First-principles data

compound & theory & shortest bond from adsorbate Al to surface Ni [Å] & shortest bond from adsorbate Al to surface Al [Å] & shortest bond from adsorbate C to surface Al [Å] & longest Al-C bond length within the adsorbate [Å] & longest C-C bond length within the adsorbate [Å] \\
\hline
Al(C2H5)(EtCp) adsorbed on Al/Ni-terminated NiAl(110) & rev-vdW-DF2 & 2.42 & 2.89 & 2.49 & 2.34 & 1.54 \\